Calculated properties

| Crystal | Symmetry | Method | Result |
|---|---|---|---|
| rubidium hydrogen selenide | No. 11 | r2SCAN+rVV10 | total magnetic moment per atom 0.0 Bohr magnetons per atom |
| Sr2ScAsO6 | R-3 | PBEsol, of the electrons alone, at long wavelengths | refraction index 2.103; birefringence Δn 0.004 |